Relaxed structures from a DFT study of SiH2I2 adsorbed on Si-terminated MnP-type RhSi(011) (axes b < a < c) precovered with 12.6 Si per nm²

They can include metastable forms and reference structures, such as a clean host or a free molecule. Learned potentials proposed many of the starting structures, and made any amorphous part.

A slab (H2I2Rh48Si69), relaxed in rev-vdW-DF2 with the first 48 atoms held:
121
Lattice="13.2151 0 0 -5.5688 11.9845 0 0 0 27.5" pbc="T T F"
Si 12.645 1.027 6
Si 5.431 1.414 6
Si 7.949 4.023 6
Si 0.735 4.41 6
Si 3.253 7.019 6
Si 9.255 7.406 6
Si -1.443 10.016 6
Si 4.559 10.403 6
Rh 10.353 0.718 6.726
Rh 1.421 2.201 6.726
Rh 5.657 3.714 6.726
Rh 9.94 5.197 6.726
Rh 0.961 6.71 6.726
Rh 5.244 8.194 6.726
Rh -3.735 9.707 6.726
Rh 0.548 11.19 6.726
Rh 3.475 0.243 6.992
Rh 7.711 1.756 6.992
Rh -1.221 3.239 6.992
Rh 3.015 4.752 6.992
Rh 7.298 6.235 6.992
Rh -1.681 7.748 6.992
Rh 2.602 9.231 6.992
Rh 6.838 10.744 6.992
Si 3.701 2.543 7.718
Si 9.702 2.93 7.718
Si -0.995 5.539 7.718
Si 5.006 5.926 7.718
Si 7.524 8.535 7.718
Si 0.31 8.922 7.718
Si 2.828 11.531 7.718
Si -4.386 11.918 7.718
Si 0.161 2.173 8.795
Si 6.162 2.559 8.795
Si 8.68 5.169 8.795
Si 1.466 5.556 8.795
Si 3.984 8.165 8.795
Si -3.23 8.552 8.795
Si -0.712 11.161 8.795
Si 5.289 11.548 8.795
Rh 6.848 0.35 9.521
Rh 11.084 1.863 9.521
Rh 2.152 3.346 9.521
Rh 6.388 4.859 9.521
Rh -2.544 6.343 9.521
Rh 1.692 7.856 9.521
Rh 5.975 9.339 9.521
Rh -3.004 10.852 9.521
Rh 4.213 1.4 9.785
Rh 8.453 2.929 9.818
Rh -0.474 4.404 9.805
Rh 3.764 5.916 9.822
Rh 8.057 7.401 9.79
Rh -0.95 8.913 9.787
Rh 3.342 10.388 9.769
Rh 7.591 11.933 9.763
Si 9.102 0.703 10.535
Si 1.942 1.083 10.518
Si 4.446 3.689 10.53
Si 10.452 4.091 10.491
Si -0.292 6.721 10.507
Si 5.808 7.052 10.498
Si 8.249 9.716 10.463
Si 1.072 10.064 10.478
Si 4.743 9.381 11.546
Si 5.617 0.392 11.581
Si 11.616 0.797 11.572
Si 0.945 3.387 11.598
Si 9.443 6.372 11.632
Si 2.238 6.763 11.568
Si -2.487 9.751 11.606
Si 6.939 3.81 11.664
Rh 6.764 10.612 12.229
Rh 3.324 0.104 12.387
Rh 7.622 1.552 12.4
Rh -1.372 3.048 12.379
Rh 2.915 4.561 12.448
Rh 7.158 6.119 12.436
Rh -1.782 7.545 12.408
Rh 2.485 9.078 12.366
Rh 4.486 7.058 12.544
Rh 8.732 8.559 12.527
Rh -0.228 10.054 12.457
Rh 0.683 1.124 12.638
Rh 4.985 2.588 12.615
Rh 9.205 4.064 12.56
Rh 0.258 5.559 12.571
Rh 4.098 11.538 12.636
Si 2.655 2.347 13.347
Si 5.224 4.845 13.335
Si -2.054 5.325 13.346
Si 0.541 7.921 13.293
Si 6.395 8.402 13.261
Si -4.162 10.846 13.284
Si 1.702 11.283 13.25
Si 9.969 1.822 13.363
Si -0.514 2.229 14.418
Si 1.859 5.566 14.365
Si 5.596 10.426 14.389
Si 6.486 1.431 14.545
Si 3.086 7.702 14.475
Si -1.938 11.203 14.634
Si 3.252 10.068 14.743
Si 7.368 11.902 14.849
Si 9.031 4.867 14.871
Si 7.624 6.768 14.863
Si -2.006 7.74 14.874
Si 4.125 1.487 15.003
Si 8.533 2.573 15.034
Si -0.194 4.502 14.981
Si 5.225 6.483 15.012
Si 9.044 8.615 14.999
Si -0.323 9.495 15.02
Si 1.374 11.162 15.794
Si -2.125 5.584 15.913
Si -3.993 10.78 15.885
H 3.366 4.294 15.961
Si 3.414 4.197 17.45
I 1.809 2.455 18.119
I 5.731 3.667 18.09
H 3.023 5.475 18.104

A slab (H2I2Rh48Si69), relaxed in rev-vdW-DF2 with the first 48 atoms held:
121
Lattice="13.2151 0 0 -5.5688 11.9845 0 0 0 27.5" pbc="T T F"
Si 12.645 1.027 6
Si 5.431 1.414 6
Si 7.949 4.023 6
Si 0.735 4.41 6
Si 3.253 7.019 6
Si 9.255 7.406 6
Si -1.443 10.016 6
Si 4.559 10.403 6
Rh 10.353 0.718 6.726
Rh 1.421 2.201 6.726
Rh 5.657 3.714 6.726
Rh 9.94 5.197 6.726
Rh 0.961 6.71 6.726
Rh 5.244 8.194 6.726
Rh -3.735 9.707 6.726
Rh 0.548 11.19 6.726
Rh 3.475 0.243 6.992
Rh 7.711 1.756 6.992
Rh -1.221 3.239 6.992
Rh 3.015 4.752 6.992
Rh 7.298 6.235 6.992
Rh -1.681 7.748 6.992
Rh 2.602 9.231 6.992
Rh 6.838 10.744 6.992
Si 3.701 2.543 7.718
Si 9.702 2.93 7.718
Si -0.995 5.539 7.718
Si 5.006 5.926 7.718
Si 7.524 8.535 7.718
Si 0.31 8.922 7.718
Si 2.828 11.531 7.718
Si -4.386 11.918 7.718
Si 0.161 2.173 8.795
Si 6.162 2.559 8.795
Si 8.68 5.169 8.795
Si 1.466 5.556 8.795
Si 3.984 8.165 8.795
Si -3.23 8.552 8.795
Si -0.712 11.161 8.795
Si 5.289 11.548 8.795
Rh 6.848 0.35 9.521
Rh 11.084 1.863 9.521
Rh 2.152 3.346 9.521
Rh 6.388 4.859 9.521
Rh -2.544 6.343 9.521
Rh 1.692 7.856 9.521
Rh 5.975 9.339 9.521
Rh -3.004 10.852 9.521
Rh 4.214 1.401 9.785
Rh 8.453 2.929 9.818
Rh -0.473 4.404 9.804
Rh 3.764 5.916 9.822
Rh 8.057 7.4 9.79
Rh -0.95 8.912 9.786
Rh 3.342 10.388 9.769
Rh 7.591 11.932 9.764
Si 9.102 0.703 10.535
Si 1.942 1.083 10.516
Si 4.446 3.69 10.53
Si 10.451 4.091 10.49
Si -0.292 6.721 10.507
Si 5.808 7.052 10.499
Si 8.248 9.716 10.464
Si 1.072 10.064 10.478
Si 4.745 9.382 11.547
Si 5.617 0.392 11.58
Si 11.616 0.796 11.572
Si 0.945 3.388 11.598
Si 9.442 6.371 11.632
Si 2.238 6.763 11.568
Si -2.487 9.75 11.605
Si 6.939 3.81 11.664
Rh 6.766 10.615 12.236
Rh 3.323 0.103 12.385
Rh 7.623 1.552 12.4
Rh -1.372 3.049 12.376
Rh 2.915 4.561 12.448
Rh 7.158 6.118 12.438
Rh -1.782 7.544 12.408
Rh 2.485 9.078 12.365
Rh 4.486 7.058 12.544
Rh 8.732 8.558 12.526
Rh -0.229 10.053 12.456
Rh 0.683 1.125 12.636
Rh 4.986 2.587 12.615
Rh 9.205 4.063 12.56
Rh 0.258 5.559 12.572
Rh 4.098 11.537 12.637
Si 1.702 11.283 13.25
Si 2.655 2.346 13.347
Si 5.223 4.845 13.335
Si -2.054 5.325 13.345
Si 0.542 7.92 13.293
Si 6.395 8.401 13.26
Si -4.161 10.845 13.283
Si 9.969 1.822 13.363
Si -0.52 2.226 14.416
Si 1.859 5.562 14.366
Si 5.594 10.42 14.392
Si 6.485 1.43 14.545
Si 3.086 7.699 14.475
Si -1.938 11.201 14.632
Si 3.249 10.065 14.742
Si 7.365 11.899 14.844
Si 9.029 4.867 14.87
Si 7.621 6.768 14.867
Si -2.01 7.738 14.874
Si 4.124 1.485 15.002
Si 8.531 2.572 15.034
Si -0.197 4.499 14.979
Si 5.222 6.481 15.013
Si 9.041 8.615 14.999
Si -0.324 9.49 15.02
Si 1.372 11.158 15.793
Si -2.126 5.583 15.911
Si -3.994 10.782 15.883
H 3.366 4.284 15.958
Si 3.411 4.191 17.448
I 1.819 2.438 18.119
I 5.73 3.681 18.094
H 3.008 5.469 18.096

A slab (H2I2Rh48Si69), relaxed in rev-vdW-DF2 with the first 48 atoms held:
121
Lattice="13.2151 0 0 -5.5688 11.9845 0 0 0 27.5" pbc="T T F"
Si 12.645 1.027 6
Si 5.431 1.414 6
Si 7.949 4.023 6
Si 0.735 4.41 6
Si 3.253 7.019 6
Si 9.255 7.406 6
Si -1.443 10.016 6
Si 4.559 10.403 6
Rh 10.353 0.718 6.726
Rh 1.421 2.201 6.726
Rh 5.657 3.714 6.726
Rh 9.94 5.197 6.726
Rh 0.961 6.71 6.726
Rh 5.244 8.194 6.726
Rh -3.735 9.707 6.726
Rh 0.548 11.19 6.726
Rh 3.475 0.243 6.992
Rh 7.711 1.756 6.992
Rh -1.221 3.239 6.992
Rh 3.015 4.752 6.992
Rh 7.298 6.235 6.992
Rh -1.681 7.748 6.992
Rh 2.602 9.231 6.992
Rh 6.838 10.744 6.992
Si 3.701 2.543 7.718
Si 9.702 2.93 7.718
Si -0.995 5.539 7.718
Si 5.006 5.926 7.718
Si 7.524 8.535 7.718
Si 0.31 8.922 7.718
Si 2.828 11.531 7.718
Si -4.386 11.918 7.718
Si 0.161 2.173 8.795
Si 6.162 2.559 8.795
Si 8.68 5.169 8.795
Si 1.466 5.556 8.795
Si 3.984 8.165 8.795
Si -3.23 8.552 8.795
Si -0.712 11.161 8.795
Si 5.289 11.548 8.795
Rh 6.848 0.35 9.521
Rh 11.084 1.863 9.521
Rh 2.152 3.346 9.521
Rh 6.388 4.859 9.521
Rh -2.544 6.343 9.521
Rh 1.692 7.856 9.521
Rh 5.975 9.339 9.521
Rh -3.004 10.852 9.521
Rh 4.213 1.4 9.787
Rh 8.452 2.929 9.816
Rh -0.473 4.405 9.801
Rh 3.763 5.916 9.815
Rh 8.057 7.401 9.791
Rh -0.949 8.913 9.787
Rh 3.342 10.389 9.767
Rh 7.59 11.931 9.763
Si 9.1 0.704 10.538
Si 1.941 1.081 10.519
Si 4.448 3.688 10.526
Si 10.45 4.092 10.488
Si -0.291 6.72 10.511
Si 5.807 7.052 10.497
Si 8.25 9.716 10.467
Si 1.072 10.065 10.478
Si 4.744 9.384 11.546
Si 5.617 0.39 11.582
Si 11.616 0.794 11.57
Si 0.941 3.383 11.598
Si 9.442 6.374 11.633
Si 2.236 6.763 11.569
Si -2.487 9.751 11.607
Si 6.936 3.806 11.664
Rh 6.766 10.612 12.236
Rh 3.319 0.098 12.384
Rh 7.623 1.554 12.407
Rh -1.374 3.052 12.362
Rh 2.916 4.55 12.419
Rh 7.152 6.115 12.437
Rh -1.779 7.546 12.41
Rh 2.485 9.082 12.354
Rh 4.484 7.059 12.541
Rh 8.732 8.558 12.534
Rh -0.228 10.054 12.457
Rh 0.681 1.125 12.639
Rh 4.98 2.58 12.615
Rh 9.201 4.065 12.555
Rh 0.267 5.561 12.577
Rh 4.098 11.541 12.638
Si 1.702 11.285 13.249
Si 5.212 4.84 13.336
Si -2.054 5.326 13.335
Si 0.55 7.918 13.301
Si 6.39 8.4 13.261
Si -4.157 10.847 13.288
Si 9.973 1.823 13.369
Si 2.661 2.342 13.354
Si -0.55 2.217 14.412
Si 1.894 5.51 14.374
Si 5.588 10.418 14.391
Si 6.467 1.441 14.549
Si 3.06 7.696 14.466
Si -1.936 11.255 14.649
Si 3.244 10.059 14.736
Si 7.36 11.894 14.838
Si 9.034 4.877 14.864
Si 7.623 6.78 14.858
Si -1.992 7.742 14.88
Si 8.522 2.584 15.019
Si -0.201 4.485 14.953
Si 5.208 6.485 15.005
Si 9.057 8.619 15.004
Si -0.337 9.522 15.015
Si 4.117 1.55 15.076
Si 1.374 11.162 15.792
Si -2.112 5.578 15.904
Si -3.995 10.79 15.883
H 3.473 4.911 16.947
I 1.254 7.019 18.028
I 1.212 2.926 18.171
Si 2.597 4.958 18.152
H 3.371 4.995 19.421

A slab (H2I2Rh48Si69), relaxed in rev-vdW-DF2 with the first 48 atoms held:
121
Lattice="13.2151 0 0 -5.5688 11.9845 0 0 0 27.5" pbc="T T F"
Si 12.645 1.027 6
Si 5.431 1.414 6
Si 7.949 4.023 6
Si 0.735 4.41 6
Si 3.253 7.019 6
Si 9.255 7.406 6
Si -1.443 10.016 6
Si 4.559 10.403 6
Rh 10.353 0.718 6.726
Rh 1.421 2.201 6.726
Rh 5.657 3.714 6.726
Rh 9.94 5.197 6.726
Rh 0.961 6.71 6.726
Rh 5.244 8.194 6.726
Rh -3.735 9.707 6.726
Rh 0.548 11.19 6.726
Rh 3.475 0.243 6.992
Rh 7.711 1.756 6.992
Rh -1.221 3.239 6.992
Rh 3.015 4.752 6.992
Rh 7.298 6.235 6.992
Rh -1.681 7.748 6.992
Rh 2.602 9.231 6.992
Rh 6.838 10.744 6.992
Si 3.701 2.543 7.718
Si 9.702 2.93 7.718
Si -0.995 5.539 7.718
Si 5.006 5.926 7.718
Si 7.524 8.535 7.718
Si 0.31 8.922 7.718
Si 2.828 11.531 7.718
Si -4.386 11.918 7.718
Si 0.161 2.173 8.795
Si 6.162 2.559 8.795
Si 8.68 5.169 8.795
Si 1.466 5.556 8.795
Si 3.984 8.165 8.795
Si -3.23 8.552 8.795
Si -0.712 11.161 8.795
Si 5.289 11.548 8.795
Rh 6.848 0.35 9.521
Rh 11.084 1.863 9.521
Rh 2.152 3.346 9.521
Rh 6.388 4.859 9.521
Rh -2.544 6.343 9.521
Rh 1.692 7.856 9.521
Rh 5.975 9.339 9.521
Rh -3.004 10.852 9.521
Rh 4.214 1.402 9.787
Rh 8.453 2.93 9.819
Rh -0.474 4.403 9.806
Rh 3.764 5.915 9.821
Rh 8.059 7.403 9.791
Rh -0.949 8.914 9.788
Rh 3.342 10.389 9.768
Rh 7.59 11.933 9.765
Si 9.102 0.704 10.539
Si 1.941 1.083 10.517
Si 4.447 3.688 10.533
Si 10.453 4.09 10.492
Si -0.292 6.721 10.506
Si 5.809 7.053 10.492
Si 8.249 9.718 10.466
Si 1.073 10.066 10.478
Si 4.744 9.389 11.545
Si 5.62 0.395 11.581
Si 11.618 0.803 11.574
Si 0.947 3.387 11.599
Si 9.444 6.375 11.632
Si 2.237 6.762 11.569
Si -2.487 9.751 11.605
Si 6.938 3.808 11.664
Rh 6.764 10.614 12.236
Rh 3.321 0.099 12.377
Rh 7.625 1.557 12.409
Rh -1.366 3.054 12.391
Rh 2.918 4.559 12.444
Rh 7.156 6.119 12.43
Rh -1.778 7.548 12.408
Rh 2.485 9.081 12.359
Rh 4.485 7.062 12.534
Rh 8.733 8.561 12.532
Rh -0.227 10.059 12.457
Rh 0.685 1.125 12.639
Rh 4.983 2.583 12.624
Rh 9.206 4.068 12.559
Rh 0.263 5.561 12.569
Rh 4.098 11.542 12.643
Si 5.224 4.846 13.335
Si -2.052 5.331 13.343
Si 0.546 7.923 13.299
Si 6.392 8.402 13.259
Si -4.157 10.849 13.287
Si 1.703 11.288 13.253
Si 9.972 1.826 13.367
Si 2.662 2.342 13.355
Si -0.513 2.225 14.425
Si 1.874 5.547 14.371
Si 5.592 10.428 14.393
Si 3.071 7.704 14.468
Si 6.479 1.44 14.553
Si -1.931 11.237 14.634
Si 3.249 10.068 14.744
Si 7.368 11.9 14.848
Si 9.038 4.878 14.868
Si 7.634 6.784 14.852
Si -1.993 7.748 14.874
Si 8.53 2.584 15.028
Si -0.197 4.506 14.969
Si 5.226 6.504 14.986
Si 9.058 8.626 15.001
Si -0.327 9.516 15.015
Si 4.128 1.524 15.056
Si 1.374 11.162 15.799
Si -2.117 5.593 15.915
Si -3.986 10.791 15.885
I 3.483 4.154 17.425
I 1.13 7.455 17.942
H 4.362 7.208 18.144
Si 3.233 6.336 18.568
H 3.222 6.108 20.037

A slab (H2I2Rh48Si69), relaxed in rev-vdW-DF2 with the first 48 atoms held:
121
Lattice="13.2151 0 0 -5.5688 11.9845 0 0 0 27.5" pbc="T T F"
Si 12.645 1.027 6
Si 5.431 1.414 6
Si 7.949 4.023 6
Si 0.735 4.41 6
Si 3.253 7.019 6
Si 9.255 7.406 6
Si -1.443 10.016 6
Si 4.559 10.403 6
Rh 10.353 0.718 6.726
Rh 1.421 2.201 6.726
Rh 5.657 3.714 6.726
Rh 9.94 5.197 6.726
Rh 0.961 6.71 6.726
Rh 5.244 8.194 6.726
Rh -3.735 9.707 6.726
Rh 0.548 11.19 6.726
Rh 3.475 0.243 6.992
Rh 7.711 1.756 6.992
Rh -1.221 3.239 6.992
Rh 3.015 4.752 6.992
Rh 7.298 6.235 6.992
Rh -1.681 7.748 6.992
Rh 2.602 9.231 6.992
Rh 6.838 10.744 6.992
Si 3.701 2.543 7.718
Si 9.702 2.93 7.718
Si -0.995 5.539 7.718
Si 5.006 5.926 7.718
Si 7.524 8.535 7.718
Si 0.31 8.922 7.718
Si 2.828 11.531 7.718
Si -4.386 11.918 7.718
Si 0.161 2.173 8.795
Si 6.162 2.559 8.795
Si 8.68 5.169 8.795
Si 1.466 5.556 8.795
Si 3.984 8.165 8.795
Si -3.23 8.552 8.795
Si -0.712 11.161 8.795
Si 5.289 11.548 8.795
Rh 6.848 0.35 9.521
Rh 11.084 1.863 9.521
Rh 2.152 3.346 9.521
Rh 6.388 4.859 9.521
Rh -2.544 6.343 9.521
Rh 1.692 7.856 9.521
Rh 5.975 9.339 9.521
Rh -3.004 10.852 9.521
Rh 4.213 1.4 9.786
Rh 8.452 2.928 9.816
Rh -0.473 4.406 9.798
Rh 3.762 5.915 9.815
Rh 8.056 7.4 9.789
Rh -0.949 8.911 9.787
Rh 3.343 10.389 9.767
Rh 7.59 11.93 9.759
Si 9.1 0.705 10.539
Si 1.94 1.081 10.518
Si 4.447 3.688 10.528
Si 10.45 4.093 10.486
Si -0.289 6.717 10.518
Si 5.805 7.052 10.503
Si 8.249 9.715 10.464
Si 1.072 10.066 10.477
Si 4.744 9.381 11.548
Si 5.618 0.391 11.582
Si 11.618 0.796 11.568
Si 0.943 3.388 11.599
Si 9.439 6.373 11.631
Si 2.235 6.761 11.572
Si -2.486 9.749 11.604
Si 6.936 3.808 11.665
Rh 6.769 10.616 12.232
Rh -1.37 3.061 12.348
Rh 3.32 0.099 12.383
Rh 7.624 1.557 12.41
Rh 2.914 4.549 12.426
Rh 7.153 6.116 12.447
Rh -1.78 7.544 12.407
Rh 2.484 9.084 12.352
Rh 4.481 7.054 12.546
Rh 8.733 8.556 12.527
Rh -0.229 10.053 12.456
Rh 0.68 1.127 12.635
Rh 4.981 2.582 12.617
Rh 9.202 4.065 12.556
Rh 0.271 5.565 12.594
Rh 4.101 11.546 12.637
Si 1.703 11.287 13.244
Si 2.657 2.34 13.348
Si 5.212 4.841 13.342
Si -2.057 5.328 13.334
Si 0.551 7.918 13.303
Si 6.393 8.392 13.258
Si -4.155 10.844 13.277
Si 9.983 1.825 13.374
Si -0.596 2.202 14.409
Si 1.901 5.481 14.406
Si 5.588 10.391 14.382
Si 3.058 7.682 14.471
Si 6.462 1.43 14.55
Si -1.946 11.24 14.647
Si 3.238 10.043 14.716
Si 7.351 11.876 14.803
Si -0.221 4.473 14.947
Si 9.014 4.887 14.859
Si 7.595 6.781 14.882
Si -2.01 7.738 14.874
Si 8.506 2.596 14.998
Si 5.181 6.462 15.034
Si 9.038 8.615 15.003
Si -0.344 9.511 15.012
Si 4.109 1.534 15.061
Si 1.375 11.148 15.786
Si -2.132 5.574 15.898
Si -4.015 10.786 15.876
H 10.026 0.387 16.369
Si 10.287 0.232 17.826
I 5.556 9.929 18.209
I 11.945 1.939 18.451
H 9.07 0.431 18.653
